Simulation summary

Bi2Se2ICl in #156 / r²SCAN+rVV10 / electron density-of-states effective mass: 0.70 m_0 / Nc at 300 K: 1.5e+19 cm⁻³ / energy separation to the next conduction band: 0.77 eV / valence-band hole effective mass: 1.6 m_0 / m*_DOS,h: 6.1 m_0 / effective density of states at the valence band edge at 300 K: 3.8e+20 cm⁻³